Within revPBE+SOC, a two-dimensional crystal of Sb$_2$Se$_2$Te (under an in-plane biaxial strain of +0.75%) (remark: doubtful) is found to have an ionization energy of 5.32 eV.